HSE06@PBE run on sellaite (MgF₂), under 10 GPa pressure finished: computed smallest valence-to-conduction band gap at the same k-point = 9.989 eV; vs measured: MgF2 (P42/mnm) at ambient pressure: band gap = 12.2 eV
PBE run on rhombohedral ScInGa₂O₆ (R3), (0001) biaxial strain, ε = +2.25% finished: computed smallest valence-to-conduction band gap at the same k-point = 2.591 eV